First-principles data

Y2Zr3C2N3 (I4/mmm) was studied in r²SCAN, where its mass density equals 6.38 g/cm³, its energy above the convex hull of competing phases equals 55 meV per atom, its cohesive energy per atom equals 7.04 eV per atom and its density of states at the Fermi level equals 0.15 per eV per atom. When TiO2 (phase not stated) is measured, the density is 4.24 g/cm³ (given as specific gravity). When TiO2 (rutile, P42/mnm) is measured, the cohesive energy is 458 kcal/mol. titanium dioxide (P41212) was studied in r²SCAN, where its mass density equals 3.64 g/cm³ and its cohesive energy per atom equals 6.59 eV per atom. KAgS (potassium silver sulfide) (P4/nmm) was studied in rev-vdW-DF2, where its mass density equals 4.26 g/cm³ and its energy above the convex hull of competing phases equals 39 meV per atom. ErRh2Si3 (erbium rhodium silicide) (P6/mmm) was studied in GGA-PBEsol, where its mass density equals 8.22 g/cm³ and its density of states at the Fermi level equals 0.46 per eV per atom.